DFT results

r2SCAN+rVV10 run on a 4-atom Sn cluster on Ag(111), lowest flat-lying form finished: shortest Sn-Sn bond length in the cluster = 2.99 Å, minimum distance to surface Ag atoms = 2.84 Å, total Bader charge of the cluster = 0.60 e, net Hirshfeld spin moment of the cluster = 0.0 μB, binding energy of the cluster to the surface, relative to the free cluster in the same frozen geometry (positive if bound) = 5.60 eV